Computed values

Task: estimate the r2SCAN+rVV10 shifted to the HSE06 gap result for SmDyNBrCl2 (C2/m) (remark: 4f levels left out).
Answer: photon energy hν at the 1 per micron onset of direct absorption 3.86 eV, calculated blueshift of the absorption onset from the bandgap 0.78 eV, photon energy hν at the 10 per micron onset of direct absorption 4.45 eV, α at 589 nm (direct transitions only) 0.00 per μm and ideal solar conversion efficiency of a 0.5 micron thick PV cell without phonon-assisted absorption 0.1 %

Q: What does r2SCAN+rVV10 shifted to the HSE06 gap give for K2HfBr5Cl (I4mm)?
A: The photon energy hν at the 1 per micron onset of direct absorption is 4.32 eV, the calculated blueshift of the absorption onset from the bandgap is 0.11 eV, the photon energy hν at the 10 per micron onset of direct absorption is 4.65 eV, the α at 589 nm (direct transitions only) is 0.00 per μm and the ideal solar conversion efficiency of a 0.5 micron thick PV cell without phonon-assisted absorption is 0.0 %.